{"formula": "the Σ3 (11-1)/(-1-15)[1-10] asymmetric tilt grain boundary in CsCl-type NiAl", "xc": "PBEsol + Landauer transport", "remark": "the same calculation in r2SCAN missed its lab check on pure metals' clean boundaries", "specific resistance [fΩ m²]": 0.499, "mean electron reflection probability (incident from the (11-1) grain) [%]": 36.9, "mean electron reflection probability (incident from the (-1-15) grain) [%]": 31.5, "Landauer conductance per area [×10¹⁵ S/m²]": 0.6844}
{"formula": "Hf0.5Zr0.5O2 (Pca2₁) doped with Ge at 6.25% of the cation sublattice", "case": "coherently strained (111) film, +2% biaxial, disorder represented by one Hf15Zr15Ge2O64 quasirandom cell, single ferroelectric domain, 1-axis long, 3-axis parallel to the fluorite-referenced polarization", "xc": "r²SCAN+rVV10", "remark": "not checked against measurements", "elastic constant C44 [GPa]": 79, "elastic constant C55 [GPa]": 24, "elastic constant C66 [GPa]": 87}
{"formula": "amorphous Si3N4 with 4.3 NH2 and 4.3 NH per nm²", "case": "reaction N-H* + Ru(EtCp)(dmpd) → N-Ru(dmpd)* + EtCpH (Ru(EtCp)(dmpd) = (2,4-dimethylpentadienyl)(ethylcyclopentadienyl)ruthenium) at a full inhibitor layer of acetic acid (bound by AcOH + NH2* → C2H3O2* + NH3; 4.3 per nm²), less one molecule per cell,, 1.16 nm² cell", "xc": "r²SCAN+rVV10", "remark": "a spectator ligand has slipped on or left its metal; one patch of a glass that a learned potential made; the slab has a lower form", "Bader charge of the reacting N atom at the transition state [e]": -2.03, "Bader charge of the reacting H atom at the transition state [e]": 0.00, "Bader charge of the reacting Ru atom at the transition state [e]": 0.87, "Bader charge of the reacting C atom at the transition state [e]": -0.08}
{"formula": "amorphous In-Ga-O with In:Ga = 3:1", "case": "In atom (bonded to 5 O; to 6 O without the defect; 2.57 Å from the defect) at an O vacancy (charge +2; the missing O was bonded to 4 In; nearest metals In at 2.4 Å, In at 2.5 Å, In at 2.6 Å, In at 3.1 Å and In at 3.2 Å)", "xc": "r2SCAN", "remark": "not checked against measurements; a learned potential made the glass; includes a lasting rearrangement of the glass; without the cell's charged background, about 0.2 eV higher per unit of positive charge; with the core hole its sign may differ", "initial-state In 1s binding-energy shift (relative to its element's mean in the defect-free film) [eV]": -0.13, "initial-state In 1s binding-energy shift (relative to the same atom without the defect) [eV]": 0.08}
{"formula": "solid Hf(C5H4Me)2Cl2", "case": "orthorhombic molecular crystal, Pnma (No. 62), Z = 4", "xc": "rev-vdW-DF2", "remark": "this method missed its lab check on differences between like compounds; probably too high, as the crystal has no thermal expansion or disorder", "sublimation entropy at 298 K and 1 bar [J/(mol K)]": 219}
{"formula": "isolated slab with 10 metal-atom layers built from bulk P21/c HfO2 in the (110) orientation", "case": "clean surface", "xc": "r²SCAN+rVV10", "remark": "the same calculation in HSE06 missed its lab check; the k-mesh can miss a band edge", "ionisation energy (from the bulk band edge, mean of both faces) [eV]": 6.21}
{"formula": "hydroxylated α-Al2O3(0001), with 15.3 bridging OH per nm²", "case": "band of the Si-O stretch of O bonded to two Al and Si (mixed with the skeletal bend at Si bonded to three C and O; one mode per cell) at the reacting site after the step O-H* + SiMe3Cl → O-SiMe3* + HCl, 1.4 nm² cell", "xc": "rev-vdW-DF2", "remark": "such values missed their lab check in r2SCAN+rVV10; the product may have lower forms", "harmonic wavenumber [cm-1]": 890}
{"formula": "HfZrO4", "sg": "Pc", "case": "F on O's site, polar orthorhombic phase, Hf and Zr in alternate (001) planes, charge 0, spin 1/2, on the O site with 1 Hf and 2 Zr at a mean 2.11 Å, about C1 symmetry, nucleus: Zr with 6 O at 2.11 to 2.39 Å and 1 F at 2.20 Å, with the most spin", "xc": "HSE06", "remark": "not checked against measurements", "quadrupole coupling eQVzz/h of ⁹¹Zr [MHz]": 24.8, "field-gradient asymmetry η": 0.46}
{"formula": "the gas-phase dissociation GaH(OH)2 → GaH(OH) + OH", "xc": "CCSD(T)//ωB97X-D3(BJ)", "remark": "not checked against measurements", "bond dissociation energy at 0 K [eV]": 4.57}
{"formula": "solid Ga(C14H26N3)(Me)2 (C14H26N3 has SMILES CC(C)(C)NCc1ccc(CNC(C)(C)C)[n-]1)", "case": "molecular crystal, space group P-1, Z = 2 in the primitive cell, hypothetical structure based on the Al analogue", "xc": "rev-vdW-DF2", "remark": "this method missed its lab check on differences between like compounds; this functional's sublimation energies depend on the pseudopotentials", "static sublimation energy (no vibrations) [kJ/mol]": 137.6, "sublimation enthalpy at 298 K (estimated as the static energy minus 2RT) [kJ/mol]": 132.6, "energy to separate the crystal into unrelaxed molecules [kJ/mol]": 147.1, "energy change of a free molecule on relaxing from its shape in the crystal [kJ/mol]": -9.5}
{"formula": "reaction Rh(C2H4)2(Cp)* + O* → Rh(cyclo[CCHCHCHCH])(C2H4)2* + OH* on Rh(111) precovered with 10.2 O per nm²", "case": "in-plane cell area 1.57 nm²", "xc": "harmonic transition-state theory on r²SCAN+rVV10//rev-vdW-DF2", "remark": "the same calculation in rev-vdW-DF2 missed its lab check on clean surfaces' barriers; includes a transfer of charge that depends on the cell, and is probably overstated; the slab's lower magnetic state isn't used; may be too fast, as any rise to the separated fragments isn't counted", "log10 of the forward rate constant in s⁻¹ (200 °C, per site at unit coverages)": 2.3, "log10 of the forward rate constant in s⁻¹ (300 °C, per site at unit coverages)": 4.1, "log10 of the forward rate constant in s⁻¹ (400 °C, per site at unit coverages)": 5.4}
{"formula": "gas-phase dissociative ionization e⁻ + NMe2Pr → (CH3)2NCHCH2CH3⁺ + H + 2 e⁻", "case": "parent molecule: N,N-dimethylpropylamine", "xc": "CCSD(T)//ωB97X-D3(BJ)", "thermochemical threshold energy at 0 K [eV]": 8.93}
{"formula": "amorphous-phase InGaZnO4", "case": "In atom (bonded to 5 O; 3.40 Å from the defect) at interstitial H (charge -1; as H on metal; nearest metals Zn at 1.8 Å, In at 2.0 Å, Ga at 2.8 Å, Ga at 3.1 Å and In at 3.2 Å)", "xc": "r2SCAN", "remark": "not checked against measurements; a learned potential made the glass; usually not the lowest form at this charge; without the cell's charged background, about 0.2 eV higher per unit of positive charge; with the core hole its sign may differ", "initial-state In 1s binding-energy shift (relative to its element's mean in the defect-free film) [eV]": -0.28, "initial-state In 1s binding-energy shift (relative to the same atom without the defect) [eV]": 0.13}
{"formula": "La2O3 (0001) facet (hexagonal phase, hydroxylated with OH, rearranged) with Br in place of OH at an areal density of 10.0 nm⁻²", "case": "reaction OH(surface) + HBr(g) → Br(surface) + H2O(g), surface area of 1.20 nm² per cell", "xc": "r²SCAN+rVV10", "remark": "not checked against measurements; a rebuilt layer, which a real surface needn't reach", "mean reaction energy (from zero up to this coverage) [eV]": -0.79, "mean reaction energy (from 7.5 per nm² up to this coverage) [eV]": -0.71}
{"formula": "polar Pca2₁ phase of HfO2 with 6.25 cat.% Sc and compensating vacancies on 1.56% of O sites", "case": "coherently strained (001) film, 0% biaxial, disorder represented by one Hf30Sc2O63 quasirandom cell, single ferroelectric domain, 1-axis long, 3-axis parallel to the fluorite-referenced polarization", "xc": "LDA", "remark": "not checked against measurements", "piezoelectric constant e33 [C/m²]": -1.33, "piezoelectric constant e31 [C/m²]": -1.08, "piezoelectric constant e32 [C/m²]": -1.27, "piezoelectric constant e15 [C/m²]": -0.13, "piezoelectric constant e24 [C/m²]": 0.69}
{"formula": "Re(0001) with a terrace F density of 8.6 per nm²", "case": "etch step *ReF3 + *F → ReF4(g) (the Re is an adatom, and takes F from the terrace), surface area of 1.05 nm² per cell", "xc": "rev-vdW-DF2//r²SCAN+rVV10", "remark": "not checked against measurements", "reaction energy (to the adsorbed products, before desorption) [eV]": -0.12}
{"formula": "clean W(110) surface", "case": "Cl atom (bonded to 3 W of the surface; one of 2 alike) of reacted TiCl4 (split into Cl2Ti (on W) and 2 × Cl (on W)), adsorbate coverage of 0.88 per nm²", "xc": "PBEsol ΔSCF on r²SCAN+rVV10 geometries", "remark": "its lab check passed, but had no case like this; other products may be lower", "core-level Cl 2p3/2 binding energy (from the Fermi level, calibrated to one measured line) [eV]": 199.67}
{"formula": "D022-TiGa3", "sg": "I4/mmm, tetragonal", "case": "r²SCAN geometry", "xc": "HSE06 + Boltzmann transport with a constant mean free path", "remark": "the same calculation in r2SCAN missed its lab check; a component's sign depends on the scattering that is assumed", "ordinary weak-field Hall coefficient at 295 K (negative if electron-like) (field along a) [×10⁻¹⁰ m³/C]": 2.01, "ordinary weak-field Hall coefficient at 295 K (negative if electron-like) (field along c) [×10⁻¹⁰ m³/C]": 2.67, "ordinary weak-field Hall coefficient at 295 K (negative if electron-like) (averaged over directions) [×10⁻¹⁰ m³/C]": 2.23}
{"formula": "rutile TiO2", "case": "(100) film at +0.5% biaxial strain, space group Pnnm, the ideal rutile cell's axes, single domain at 0 K and fixed strain", "xc": "r²SCAN+rVV10 with PBEsol's Born charges and ε∞", "remark": "this method missed its lab check; undoped rutile TiO2 comes out much too soft", "mean static permittivity": 451, "static permittivity normal to the film": 302, "static permittivity along a": 302, "static permittivity along b": 381, "static permittivity along c": 670}
{"formula": "amorphous 4:2:3 indium-gallium-zinc oxide", "case": "O atom (of a hydroxyl; neighbours In at 2.24 Å (which has 5 O), In at 2.26 Å (6 O), In at 2.32 Å (6 O); H at 0.984 Å; 0.98 Å from the defect) at interstitial H (charge -1; as a hydroxyl; nearest metals In at 2.3 Å, Zn at 2.5 Å, In at 2.6 Å, Zn at 2.8 Å and In at 2.9 Å)", "xc": "HSE06 ΔSCF on r²SCAN geometries", "remark": "a learned potential made the glass; metals trap two of the electrons, and in HSE06 such forms are almost never as stable as charge +1; includes a lasting rearrangement of the glass; without the cell's charged background, about 0.2 eV higher per unit of positive charge", "core-level O 1s binding-energy shift (relative to its element's mean in the defect-free film) [eV]": 1.14}
{"formula": "the aqueous cleavage of the Si-C bond of SiF3-CH3 (a cluster model of a low-k organosilicate) by water", "case": "4 further explicit waters, in pure water, associative path", "xc": "ωB97M-V/SMD//B3LYP-D4", "remark": "this method missed its lab check", "electronic energy of the product complex relative to the separated reactants [kJ/mol]": -120.6}
{"formula": "IrAl(110)/WC-type TaN(0001) CSL heterointerface (Ta-terminated TaN) with interstitial N", "case": "solute coverage 1 atom per 1.14 nm², 9:16 coincidence cell, 5.9° rotation, TaN strained -0.4% and -4.2%", "xc": "RPBE", "remark": "the same calculation in r2SCAN missed its lab check; an idealized interface, with no sites tried inside the TaN; the conductor would break within itself first", "Rice-Wang change in the work of separation per solute atom (negative if embrittling) (solute on the IrAl fracture surface) [eV]": 0.74}
{"formula": "clean Pt(111) surface", "case": "one impact of a neutral 4 eV Xe atom, incidence angle 45° from the surface normal, impact parameters 1.09 and 1.00 Å to two top-layer Pt atoms, slab at 0 K, at peak force on the projectile", "xc": "r²SCAN molecular dynamics", "remark": "one trajectory, not a mean", "force on the projectile [eV/Å]": 7.5, "distance from the projectile to the nearest Pt atom [Å]": 2.27, "depth of the projectile (below the host's highest atom, negative above it) [Å]": -2.06, "kinetic energy of the projectile [eV]": 1.79}
{"formula": "the gas-phase dissociative electron attachment e⁻ + SiH2FCl → SiHFCl + H⁻", "xc": "B2GP-PLYP-D3(BJ)//ωB97X-D3(BJ)", "remark": "not checked against measurements", "thermochemical threshold energy at 0 K [eV]": 3.39}